DFT results

[HSE06 on r²SCAN geometries] cubic SrTiO3 (Pm-3m) doped with H on 2.08% of the O sites (1.0×10²¹ cm⁻³), periodically repeated neutral dopants, lattice constants fixed at the undoped r2SCAN values, no SOC (remark: this method missed its lab check): Fermi level position with respect to the valence band edge (EF − Ev) = 3.601 eV, m*e,opt = 0.712 m0, unscreened plasma frequency = 1.42 eV
[DFT (PBEsol)] diffusion of silicon atoms along the Σ9 coincidence-site-lattice symmetric tilt boundary (221)[1-10] in fcc rhodium (remark: the same calculation in r2SCAN missed its lab check): [1-10] diffusion activation energy, migration plus any defect formation = 1.02 eV, [11-4] diffusion activation energy, migration plus any defect formation = 2.92 eV, activation energy in the easiest direction minus the bulk value = -2.22 eV, lowest grain-boundary diffusion activation energy relative to bulk, including the segregation energy = -2.78 eV
[DD-r²SCAN + one-dimensional multiphonon theory with HSE06 coupling] alpha-CaF2, La atom occupying a Ca lattice site (LaCa), net magnetization 0 μB (q = +1), 1 μB (q = 0) (remark: from an extrapolated curve; near or past the s-wave limit, so it only shows fast capture; such values missed their lab check badly, and real capture can be far faster): electron capture cross section by direct multiphonon emission at room temperature for the defect in charge state +1 = 4.4e-13 cm²
[r²SCAN-D4//ωB97X-D3(BJ)] post-reaction complex of the ligand exchange Ta(CH3)2Br3 + Al(CH3)3 → Ta(CH3)3Br2 + Al(CH3)2Br in the gas phase, calculated as a singlet (remark: not checked against measurements): H − H(separated reactants) at 298 K = -59.4 kJ/mol
[optB86b-vdW] bilayer of boron phosphide on WSSe (S-W-Se from the bottom) in AbA Cb stacking, stacking listed bottom to top, anions in uppercase, layers strained to a common in-plane lattice constant (remark: not checked against measurements): ΔV (top vacuum − bottom vacuum) = 871.8 mV, interlayer shear mode frequency in the rigid-layer approximation = 27.4 cm^-1, interlayer breathing mode frequency in the rigid-layer approximation = 55.2 cm^-1
[ωB97M(2) with measured sublimation enthalpies] reaction 1/2 [Cu(Me-amd)]2(g) → Cu(s) + CH3NCCH2(g) + HCN(g) + 3/2 H2(g), Me-amd: N,N'-dimethylacetamidinate (remark: the same calculation in ωB97M-V missed its lab check): reaction enthalpy at 298 K = 2.96 eV
[optB86b-vdW on r²SCAN geometries] TaN in P-6m2, Cd atom occupying a Ta lattice site (CdTa), Δμi ≤ 0 and vacancy E_f ≥ 0 as the only bounds on the rich limits, no limits from other compounds (remark: not checked against measurements; a structure wasn't relaxed in its final electronic state): heat of solution of bulk cadmium at the Ta-rich limit = 5.36 eV, heat of solution of bulk cadmium at the N-rich limit = 2.69 eV
[HSE06 hybrid DFT] ZrHfO4 in P21, Pt atom occupying a Hf lattice site (PtHf), alloy with ordered site occupancies: lowest stable charge state = -4 e
[harmonic transition-state theory on RPBE//rev-vdW-DF2] reaction Ir(C2H4)2(Cp)* → Ir(cyclo[CCHCHCHCH])(C2H4)2* + H* on Ir(211) precovered with 5.5 H per nm², slab cell with a surface area of 1.82 nm² (remark: an adsorbate's ring lies on the surface, and has nearly left its metal; the barrier may be far too high, as the path may not begin at the reactant's lowest pose; may be too fast, as any rise to the separated fragments isn't counted): log10 k_fwd (s⁻¹) at 200 °C = 0.1, log10 k_fwd (s⁻¹) at 300 °C = 2.2, log10 k_fwd (s⁻¹) at 400 °C = 3.7
[HSE06 ΔSCF on r²SCAN+rVV10 geometries] amorphous HfO2 with a surface OH density of 6.7 nm⁻², W atom (in Cl5W; bonded to 5 Cl, and to O of the surface) of reacted WCl6 (split into Cl5W (on Hf and O) and Cl (on Hf)), adsorption density 0.84 nm⁻² (remark: not checked against measurements; one small patch, and a learned potential made the glass; other products may be lower; less sure, as electrons probably drifted into a level that the hole pulls down; less sure for a transition metal in a compound): XPS chemical shift of W 4f7/2 vs. W bonded to 6 Cl in WCl6(g) = -2.35 eV
[DFT (PBEsol)] RuSi in Pm-3m, (110)[001] shear at a constant hydrostatic pressure of 8 GPa, other stress components relaxed, stress and strain relative to the hydrostatic state (remark: not checked against measurements; in r2SCAN an instability sets in before the peak): τ_ideal (true shear stress, first peak) = 20.0 GPa, engineering shear strain γ at the ideal shear strength = 28 %
[r²SCAN-D4/SMD//B3LYP-D4] Ge–O bond breaking by H3PO4(aq) in the oxide of SiGe modeled as a Ge(OH)F2-OSiH3 cluster, plus 3 explicit H2O, etchant conc. 1 M, proceeding associatively (remark: this method missed its lab check): relative Gibbs energy of intermediate 4 (adduct, 25 °C, separated reactants taken as zero) = -11.2 kJ/mol, free-energy difference at 25 °C (fifth transition state, with Ge–O cleavage, minus separated reactants) = 4.8 kJ/mol, free energy of the product complex with respect to the isolated reactants at 25 °C = -6.7 kJ/mol
[rev-vdW-DF2//r²SCAN+rVV10] fluorinated α-Al2O3(0001), with 15.3 F per nm², ligand transfer F* + Al(CH3)3 → CH3* + AlF(CH3)2, which hands CH3 to a top Al atom (originally bonded to 3 O and 3 F; already with 2 CH3 in place of as many F), 1.37 nm² cell (remark: not checked against measurements): reactant adsorption energy before reaction (negative means binding) = -0.42 eV
[r2SCAN meta-GGA] HfC in Fm-3m, diffusion of interstitial Au: Bader charge on Au in the most stable configuration = -1.04 e, magnetic moment of the gold atom in the minimum-energy configuration = 0 μ_B, relaxation volume in the lowest-energy state = 28.7 Å3, nearest gold-hafnium separation in the lowest-energy state = 2.56 Å, nearest gold-carbon separation in the lowest-energy state = 2.60 Å
[ωB97M-V//ωB97X-D3(BJ)] gaseous PMe2(SiMe3), name: dimethyl(trimethylsilyl)phosphine (remark: not checked against measurements): IE_v = 8.02 eV, adiabatic ionisation energy = 7.29 eV
[DD-RSH-CAM] rhombohedral NbLiO3 in R3c, Au atom occupying a Nb lattice site (AuNb) (remark: this charge state isn't settled): r_min(Au–O), charge state q = +4 = 1.90 Å, Δr(Au) from the lattice site, q = +4 = 0.58 Å, r_min(Au–O), charge state q = +3 = 1.94 Å, Δr(Au) from the lattice site, q = +3 = 0.32 Å, r_min(Au–O), charge state q = +2 = 1.93 Å, Δr(Au) from the lattice site, q = +2 = 0.28 Å
[HSE06 on r²SCAN geometries] amorphous gallium zinc oxide with an atomic Ga:Zn ratio of 1:5, Zn atom (bonded to 4 O; 3.07 Å from the defect) at an O vacancy holding one H (charge -1; as H on metal; the missing O was bonded to 4 Zn; nearest metals Zn at 1.6 Å, Zn at 1.8 Å, Zn at 2.1 Å, Zn at 2.3 Å and Zn at 3.1 Å) (remark: such values missed their lab check; a learned potential made the glass; it may ionize in a larger cell; metals trap two of the electrons, and in HSE06 such forms are almost never as stable as charge +1): ⁶⁷Zn NQCC (C_Q) = 29.6 MHz
[RPBE//rev-vdW-DF2] reaction Ni(EtCp)2* → Ni(EtCp)* + (EtCp)* on Ni(111) (remark: only an estimate, as no saddle converged; the reactant is unbound in this method, so this means little): activation energy from the adsorbed reactant = 1.02 eV
[PBEsol ΔSCF on HSE06 geometries] HfO2/SiO2 on strained Si0.75Ge0.25(001) lattice-matched in plane to Si, O atom (bonded to 2 Si at 1.61 to 1.63 Å with an angle of 149°; 2.2 Å from the defect's centre; at the Si0.75Ge0.25/SiO2 interface at the channel's lower face) at a Si dangling bond (backed by two Ge and one O) with added Br (charge 0; 0.6 Å into the amorphous SiO2 from the Si0.75Ge0.25/SiO2 interface at the channel's lower face) in a stack (remark: atoms' shifts narrowly missed their lab check; one small model of the interface; the alloy is an ordered stand-in): shift in the oxygen 1s binding energy from its average in the interior of the amorphous SiO2 on the channel's upper face in the structure without the defect = -1.08 eV, initial-state part of the O 1s CLS referenced to the defect-free amorphous SiO2 mean line on the channel's upper face = -0.08 eV, final-state (screening) part of the O 1s shift relative to the mean line inside the amorphous SiO2 on the channel's upper face without the defect = -1.00 eV
[HSE06 ΔSCF] polar-oriented Al0.25Ga0.75N with Si3N4 overlayers, Si atom (bonded to 4 N at 1.68 to 1.88 Å; 2.4 Å from the defect's centre; 4.4 Å into the amorphous Si3N4 from the interface at the N face (000-1) of Al0.25Ga0.75N) at an N vacancy (charge +3; 5.3 Å into the amorphous Si3N4 from the interface at the N face (000-1) of Al0.25Ga0.75N) in a stack (remark: atoms' shifts narrowly missed their lab check; one small model of the interface; includes a wider rearrangement of the stack; atoms move off their sites; the frozen core made Si's shifts 12% too large in test molecules): Si 2p binding energy shift relative to the average inside the defect-free amorphous Si3N4 = 0.90 eV
[r²SCAN molecular dynamics] (110) surface of tungsten, initially bare, with 10.6 oxygen atoms added per square nanometer, recoil ejection of W from the surface, outward kick perpendicular to the surface on the W atom (10 W-W plus 3 W-O surface bonds, 1.16 Å below the top atom), 0.85 nm² supercell at 0 K, one trajectory after 17.97 eV recoil: F_restoring on W at t = 107.4 fs = 3.12 eV/Å, F_restoring on W at t = 132.34 fs = 2.30 eV/Å, F_restoring on W at t = 164.15 fs = 0.83 eV/Å, F_restoring on W at t = 198.2 fs = 0.38 eV/Å, F_restoring on W at t = 233.77 fs = 0.17 eV/Å
[LC-ωPBE-D3(BJ)/SMD//B3LYP-D4] the aqueous cleavage of the Si-Si bond of SiH(OH)-Si on an edge of a ten-atom cage cut from silicon and capped with H, as on a (100) face (a cluster model of silicon) by HF with H3O⁺, 3 further explicit waters, etchant at 1 mol/L, its parts already together, associative path (remark: this method missed its lab check; the change with temperature is unreliable): log10 k (Eyring, per bond, k in s⁻¹, 80 °C, 1 M preassociated etchant) = -6.5
[LAK on r²SCAN geometries] amorphous InGaZnO_x (In/Ga/Zn molar ratio 1/1/4), O atom (bonded to 1 In and 2 Zn; 3.62 Å from the defect) at an O vacancy with one H 2.1 Å away (charge -1; as H on metal; the missing O was bonded to 1 Ga and 2 Zn; the metals nearest to the vacant site are Ga at 1.5 Å, Zn at 1.6 Å, Zn at 1.9 Å, Ga at 3.3 Å and Zn at 3.4 Å) (remark: such values missed their lab check; a learned potential made the glass; it may ionize in a larger cell; metals trap two of the electrons, and in HSE06 such forms are almost never as stable as charge +1): C_Q (e²qQ/h) of ¹⁷O = 3.10 MHz
[HSE06 hybrid DFT] cubic Y2O3 in Ia-3, Ge atom occupying an Y lattice site neighboring a F atom occupying an O lattice site (GeY–FO), charge -1, spin 1/2, on the Y site with 6 O at a mean 2.28 Å, about C1 symmetry, nucleus: O with 3 Y at 2.13 to 2.22 Å, 3.39 Å from the atom with the most spin: isotropic ¹⁷O hyperfine constant A_iso = -10.8 MHz, ¹⁷O dipolar hyperfine coupling T (A∥ = a_iso + 2T) = -1.84 MHz, ¹⁷O CQ = 1.25 MHz, ηQ = 0.86, spin-up minus spin-down electron count in the atom's Voronoi cell = 0.024 electrons, s-orbital spin population in the atom's PAW sphere = 0.001 electrons
[HSE06 on r²SCAN geometries] amorphous InGaZnO_x (In/Ga/Zn molar ratio 2/1/3), O atom (bonded to 1 In and 3 Zn; 3.21 Å from the defect) at an O vacancy holding one H (charge +1; as H on metal; the missing O was bonded to 2 In and 2 Zn; nearest metals Zn at 2.0 Å, In at 2.1 Å, In at 2.4 Å, Zn at 2.5 Å and Zn at 3.5 Å) (remark: such values missed their lab check; a learned potential made the glass): C_Q (e²qQ/h) of ¹⁷O = 1.98 MHz
[PBEsol on HSE06 geometries] monoclinic ZrO2 in P21/c, Si on Zr's site next to Si on Zr's site, charge +1, spin 1/2, about C1 symmetry, nucleus: O with 4 Zr at 2.15 to 2.37 Å, 2.5 Å from the atom with the most spin: isotropic ¹⁷O hyperfine constant A_iso = -12.6 MHz, ¹⁷O dipolar hyperfine coupling T (A∥ = a_iso + 2T) = -8.84 MHz, ¹⁷O CQ = -0.90 MHz, spin-up minus spin-down electron count in the atom's Voronoi cell = 0.055 electrons
[PBEsol on HSE06 geometries] amorphous ZrO2 on an amorphous Al2O3 substrate, O vacancy (charge +2; 0.5 Å into the amorphous Al2O3 from the interface; nearest its centre are O at 1.5 Å, Al at 2.0 Å and O at 2.0 Å) in a stack (remark: atoms' shifts narrowly missed their lab check; one small model of the interface; includes a wider rearrangement of the stack): defect-induced O 1s BE shift in the initial-state approximation (one atom, 1.5 Å from the defect center) = -0.03 eV, defect-induced Al 2p BE shift in the initial-state approximation (one atom, 2.0 Å from the defect center) = 0.33 eV, defect-induced O 1s BE shift in the initial-state approximation (one atom, 2.0 Å from the defect center) = 0.58 eV, defect-induced Zr 3d BE shift in the initial-state approximation (one atom, 2.1 Å from the defect center) = 0.41 eV, defect-induced Al 2p BE shift in the initial-state approximation (one atom, 2.6 Å from the defect center) = -0.26 eV, defect-induced O 1s BE shift in the initial-state approximation (one atom, 2.7 Å from the defect center) = 0.21 eV
[r²SCAN+rVV10] fivefold-coordinated site on GaF3(01-12), reaction Ga* + 3 F* + SiBr4(g) → Ga vacancy + GaF2Br(g) + SiFBr3(g) at a top Ga atom (originally bonded to 5 F), 2.01 nm² slab cell (remark: this method missed its lab check on which materials etch): ΔE_overall per atom removed = 3.64 eV
[r2SCAN meta-GGA] rearranged form of hydroxylated hexagonal La2O3(0001), with OH, recoil ejection of OH from the surface, kick along the outward normal to the group OH as a whole, which has 2 O-La bonds to the surface and whose O lies 0.76 Å below the highest atom, 1.20 nm² cell at 0 K (remark: not checked against measurements): energy cost of removing a neutral OH group with both fragment and surface held rigid = 5.57 eV
[RPBE//r²SCAN+rVV10] amorphous SiO2 with a surface OH concentration of 4.1 per nm², reaction O-H* + O-Ni(acac)* → (O)2Ni* + Hacac (later ligand exchange; following O-H* + Ni(acac)2 → O-Ni(acac)* + Hacac; the grafted Ni is bonded to one O, one OH and one Si of the surface), in-plane supercell area 1.45 nm² (remark: r2SCAN+rVV10 missed its lab check on barriers; a second program differs on some of this step's energies; a spin crossing wasn't calculated; a structure isn't fully relaxed; one patch of a glass that a learned potential made): Ea = 0.71 eV, Ea,rev (from adsorbed products) = 0.04 eV
[rev-vdW-DF2] SiHCl3* dissociation to SiHCl2* + Cl* on the (111) face of Si-terminated NiSi2 carrying 1.7 PF3 per nm², slab cell with a surface area of 1.15 nm² (remark: DFT didn't follow the whole path): Si-Cl bond length in the transition state (breaking bond) = 2.12 Å, ν_imag of the transition state (magnitude, slab frozen) = 121 cm^-1, q_ads(TS), net Bader charge = -0.33 e, zero-point energy correction to the forward activation energy = -0.02 eV
[r2SCAN meta-GGA] amorphous InGaZnO4 generated with a cooling rate of 3 K/ps, Ga atom (bonded to 4 O; 3.96 Å from the defect) at interstitial H (charge -1; as H on metal; nearest metals Zn at 1.6 Å, Ga at 1.7 Å, Zn at 3.0 Å, Ga at 3.2 Å and In at 3.3 Å) (remark: such values missed their lab check; a learned potential made the glass; usually not the lowest form at this charge): NQCC C_Q for Ga-71 = 13.0 MHz, asymmetry parameter η of the electric field gradient tensor = 0.53